Computed values

* AcHFI (R3m): rVV10 volume per atom 23.7 Å^3/atom
* TlRbLi2TeSe (Pmm2), 3 + 3 superlattice: MACE-MPA-0 (machine-learned potential) volume per atom 29.2 Å^3/atom
* Co4ZrTiSi4 (P4/mmm), 1 + 1 superlattice: BEEF-vdW volume per atom 13.2 Å^3/atom
* Ti2Ta2Ru2Co3Ni3 (R3m), 1 + 1 superlattice: MACE-MPA-0 (machine-learned potential) volume per atom 13.4 Å^3/atom
* BaSrCu2Si4 (Amm2), 1 + 1 superlattice: PBEsol volume per atom 19.5 Å^3/atom
* Ni2GaSnAl (P2/m), 1 + 1 superlattice: HSE12s volume per atom 14.8 Å^3/atom
* TiNb4In (Amm2): PBEsol volume per atom 17.8 Å^3/atom
* Ta2Al3 (C2/m): PBEsol volume per atom 16.3 Å^3/atom
* CaPd2GeSi (P4/nmm): PBEsol volume per atom 17.8 Å^3/atom
* InBiTeSe (R-3m), 2 + 2 superlattice: PET-OMAD-S+D3(BJ) (machine-learned potential) (remark: doubtful: it relaxed to a cell whose proportions differ from the given one's by over 8%) volume per atom 27.8 Å^3/atom
* Ag2AlGaS4 (P3m1), 3 + 3 superlattice: HSE06 volume per atom 18.7 Å^3/atom
* Na2Sr2ZnHgBi2 (P-4m2), 3 + 3 superlattice: PBEsol volume per atom 29.0 Å^3/atom